DFT (r2SCAN) predicts that Au2TlPb3 (P-4m2) has a net magnetization of 0.00 μ_B/atom.

DFT (r2SCAN) gives intermetallic Mg₂InGa (No. 225) a net magnetization of 0.00 μ_B/atom.

DFT (r2SCAN) gives Mo3Tc (Cmcm) a net magnetization of 0.00 μ_B/atom.

DFT (r2SCAN) gives Ti₂CN (No. 123) a net magnetization of 0.00 μ_B/atom.

DFT (PBE) gives NbPtAl2 (Fm-3m) a net magnetization of 0.34 μ_B/atom.

DFT (PBEsol) predicts that TiPd3 (I4/mmm) has a net magnetization of 0.00 μ_B/atom.

DFT (r2SCAN) predicts that K4BeSb2 (R-3m) has a net magnetization of 0.00 μ_B/atom.

DFT (r2SCAN) predicts that CsYP₂O₇ (No. 14) has a net magnetization of 0.00 μ_B/atom.

DFT (r2SCAN) predicts that the copper nickel oxide CuNi₂O₄ (No. 65) has a net magnetization of 0.00 μ_B/atom.

DFT (r2SCAN) predicts that the calcium cadmium germanide CaCdGe (No. 189) has a net magnetization of 0.00 μ_B/atom.

DFT (r2SCAN) predicts that beta-LiAsSe₂ has a net magnetization of 0.00 μ_B/atom.

r2SCAN+rVV10 gives the lanthanum copper phosphide LaCuP (No. 194) a net magnetization of 0.00 μ_B/atom.

DFT (r2SCAN) predicts that BiMgO₃F (No. 38) has a net magnetization of 0.00 μ_B/atom.

DFT (r2SCAN) gives Cr4Se3S3 (R3) a net magnetization of 0.00 μ_B/atom.

DFT (r2SCAN) predicts that the praseodymium rhodium arsenide PrRhAs (No. 109) (remark: 4f moments left out) has a net magnetization of 0.00 μ_B/atom.

DFT (r2SCAN) predicts that MgHg(SCN)4 (I-4) has a net magnetization of 0.00 μ_B/atom.

r2SCAN+D4 predicts that the copper scandium sulfide CuScS₂ (No. 156) has a net magnetization of 0.00 μ_B/atom.

r2SCAN+rVV10 gives chalcopyrite MgSiP₂ a net magnetization of 0.00 μ_B/atom.

DFT (r2SCAN) gives cubic Sc₂O₃ a net magnetization of 0.00 μ_B/atom.

r2SCAN+D4 predicts that the copper gold chloride CuAuCl₄ (No. 15) has a net magnetization of 0.00 μ_B/atom.

r2SCAN+rVV10 gives the rubidium sodium oxide RbNaO (No. 129) a net magnetization of 0.00 μ_B/atom.

vdW-DF-cx predicts that SiSe (No. 62) has a net magnetization of 0.00 μ_B/atom.

DFT (r2SCAN) predicts that intermetallic RhPdZn₂ (No. 225) has a net magnetization of 0.00 μ_B/atom.

DFT (r2SCAN) gives the magnesium mercury zinc sulfide MgHg₂ZnS₄ (No. 7) a net magnetization of 0.00 μ_B/atom.